Simulation summary

According to r2SCAN, an O atom (bonded to 1 In, 1 Ga and 2 Zn; 2.77 Å from the defect) at an O vacancy holding one H (charge +1; as H on metal; the missing O was bonded to 3 Ga; nearest metals Ga at 1.8 Å, Ga at 1.8 Å, Ga at 3.3 Å, Ga at 3.4 Å and Ga at 3.4 Å) in amorphous In-Ga-Zn-O (In:Ga:Zn = 1:3:2) (remark: such values missed their lab check; a learned potential made the glass; the sign means little, as η is near 1) has a quadrupole coupling C_Q of ¹⁷O of -2.29 MHz and a field-gradient asymmetry η of 0.90.

At the HSE06 on r²SCAN geometries level, an O atom (bonded to 1 In and 2 Ga; 2.43 Å from the defect) at an O vacancy (charge +2; the missing O was bonded to 3 Ga; nearest metals Ga at 1.6 Å, Ga at 2.3 Å, Ga at 3.0 Å, Ga at 3.2 Å and Ga at 3.3 Å) in amorphous In-Ga-Zn-O (In:Ga:Zn = 1:4:1) (remark: such values missed their lab check; a learned potential made the glass; includes a lasting rearrangement of the glass; the sign means little, as η is near 1) shows a quadrupole coupling C_Q of ¹⁷O of -6.20 MHz.

According to r2SCAN, an O atom (bonded to 1 In, 1 Ga and 2 Zn; 3.83 Å from the defect) at an O vacancy holding one H (charge +1; as H on metal; the missing O was bonded to 2 In and 2 Zn; nearest metals Zn at 1.8 Å, In at 2.0 Å, In at 2.5 Å, Zn at 2.7 Å and In at 3.5 Å) in amorphous In-Ga-Zn-O (In:Ga:Zn = 2:1:3) (remark: such values missed their lab check; a learned potential made the glass) has a quadrupole coupling C_Q of ¹⁷O of -2.89 MHz and a field-gradient asymmetry η of 0.52.

According to r²SCAN with semicore states, an O atom (bonded to 2 Ga and 1 Zn at 1.84 to 1.97 Å) in amorphous GaZnO_x (Ga/Zn = 5/1) (melt-quench model no. 4, without defects) (remark: such values missed their lab check; a learned potential made the glass) has a quadrupole coupling C_Q of ¹⁷O of 5.62 MHz.

According to r2SCAN, an O atom (bonded to 2 Ga; to 3 Ga without the defect; 3.84 Å from the defect) at interstitial H (charge -1; as a hydroxyl; nearest metals Ga at 2.4 Å, Ga at 2.4 Å, Ga at 2.9 Å, Ga at 3.3 Å and Ga at 3.4 Å) in amorphous Ga2O3 (remark: such values missed their lab check; a learned potential made the glass; metals trap two of the electrons; includes a lasting rearrangement of the glass) has a quadrupole coupling C_Q of ¹⁷O of 5.16 MHz and a field-gradient asymmetry η of 0.60.

According to LAK on r²SCAN geometries, an O atom (bonded to 1 Ga and 2 Zn at 1.80 to 1.90 Å) in amorphous GaZnO_x (Ga/Zn = 2/1) (melt-quench model no. 4, without defects) (remark: such values missed their lab check; a learned potential made the glass) has a quadrupole coupling C_Q of ¹⁷O of 4.97 MHz.

According to LAK on r²SCAN geometries, an O atom (bonded to 3 In and 1 Ga at 1.83 to 2.26 Å) (the higher in coupling of 2 such) in amorphous In-Ga oxide (In:Ga = 2:1) (defect-free, quenched sample 3) (remark: such values missed their lab check; a learned potential made the glass) has a quadrupole coupling C_Q of ¹⁷O of -1.37 MHz.

According to r2SCAN, an O atom (bonded to 2 Ga and 1 Zn; 3.03 Å from the defect) at an O vacancy (charge +2; the missing O was bonded to 2 Ga and 1 Zn; nearest metals Ga at 1.9 Å, Zn at 2.3 Å, Ga at 2.6 Å, Zn at 3.2 Å and Zn at 3.2 Å) in amorphous In-Ga-Zn-O (In:Ga:Zn = 1:2:1) (remark: such values missed their lab check; a learned potential made the glass) has a quadrupole coupling C_Q of ¹⁷O of 6.11 MHz and a field-gradient asymmetry η of 0.08.

At the LAK on r²SCAN geometries level, an O atom (bonded to 2 In and 2 Zn at 1.93 to 2.23 Å) (the lower in coupling of 2 such) in amorphous InZnO_x (In/Zn = 1/2) (melt-quench model no. 7, without defects) (remark: such values missed their lab check; a learned potential made the glass) shows a quadrupole coupling C_Q of ¹⁷O of -2.70 MHz.

According to r2SCAN, an O atom (bonded to 1 Ga and 2 Zn; 1.95 Å from the defect) at an O vacancy (charge +2; the missing O was bonded to 1 Ga and 3 Zn; nearest metals Zn at 1.7 Å, Ga at 2.3 Å, Ga at 2.6 Å, Zn at 2.8 Å and Zn at 2.8 Å) in amorphous In-Ga-Zn-O (In:Ga:Zn = 1:3:6) (remark: such values missed their lab check; a learned potential made the glass; includes a lasting rearrangement of the glass) has a quadrupole coupling C_Q of ¹⁷O of 4.84 MHz and a field-gradient asymmetry η of 0.50.

At the LAK on r²SCAN geometries level, an O atom (bonded to 4 In; 3.26 Å from the defect) at interstitial H (charge -1; as H on metal; nearest metals In at 1.8 Å, In at 1.9 Å, Zn at 2.6 Å, In at 3.2 Å and Zn at 3.5 Å) in amorphous In-Zn oxide (In:Zn = 2:1) (remark: such values missed their lab check; a learned potential made the glass; usually not the lowest form at this charge) shows a quadrupole coupling C_Q of ¹⁷O of 1.48 MHz.

At the r2SCAN level, an O atom (bonded to 4 Zn; 3.19 Å from the defect) at an O vacancy holding one H (charge +1; as H on metal; the missing O was bonded to 4 Zn; nearest metals Zn at 1.6 Å, Zn at 2.0 Å, Zn at 2.1 Å, Zn at 2.9 Å and Zn at 3.5 Å) in amorphous Ga-Zn oxide (Ga:Zn = 1:5) (remark: such values missed their lab check; a learned potential made the glass) shows a quadrupole coupling C_Q of ¹⁷O of -1.81 MHz and a field-gradient asymmetry η of 0.68.

At the HSE06 on r²SCAN geometries level, an O atom (bonded to 4 In; 3.20 Å from the defect) at an O vacancy with one H 2.8 Å away (charge -1; as H on metal; the missing O was bonded to 4 In; the metals nearest to the vacant site are In at 1.8 Å, In at 2.1 Å, In at 2.1 Å, In at 2.6 Å and In at 3.7 Å) in amorphous In2O3 (a-In2O3) (remark: such values missed their lab check; a learned potential made the glass; it may ionize in a larger cell; metals trap two of the electrons, and in HSE06 such forms are almost never as stable as charge +1) shows a quadrupole coupling C_Q of ¹⁷O of -2.16 MHz.

According to r2SCAN, an O atom (bonded to 2 Ga and 1 Zn; 2.92 Å from the defect) at an O vacancy holding one H (charge -1; as H on metal; the missing O was bonded to 2 Ga and 1 Zn; nearest metals Ga at 1.2 Å, Ga at 1.7 Å, Zn at 2.7 Å, Ga at 3.5 Å and Zn at 3.6 Å) in amorphous GaZnO_x (Ga/Zn = 1/1) (remark: such values missed their lab check; a learned potential made the glass; metals trap two of the electrons) has a quadrupole coupling C_Q of ¹⁷O of 4.63 MHz and a field-gradient asymmetry η of 0.29.

At the HSE06 on r²SCAN geometries level, an O atom (bonded to 3 In and 1 Zn; 3.30 Å from the defect) at interstitial H (charge +1; as a hydroxyl; nearest metals Zn at 2.5 Å, In at 2.8 Å, In at 2.9 Å, In at 3.0 Å and In at 3.0 Å) in amorphous In-Ga-Zn-O (In:Ga:Zn = 10:1:1) (remark: such values missed their lab check; a learned potential made the glass; the structure isn't a minimum in HSE06; includes a lasting rearrangement of the glass) shows a quadrupole coupling C_Q of ¹⁷O of 2.04 MHz.

According to LAK on r²SCAN geometries, an O atom (bonded to 1 In and 2 Ga; 2.24 Å from the defect) at an O vacancy (charge +2; the missing O was bonded to 3 In and 1 Ga; nearest metals In at 2.4 Å, In at 2.5 Å, Ga at 2.7 Å, In at 2.7 Å and Ga at 3.2 Å) in amorphous InGaO_x (In/Ga = 1/1) (remark: such values missed their lab check; a learned potential made the glass; the structure isn't a minimum in HSE06) has a quadrupole coupling C_Q of ¹⁷O of 4.45 MHz.